crystal, space group, functional, remark, relative energy vs. the P63/mmc polymorph [meV per atom]
MgHf2C, R-3m, WC, doubtful: it includes the strain energy of another functional's geometry, -20.57
BN, "P6̄m2, #187", r2SCAN+rVV10, -, -0.60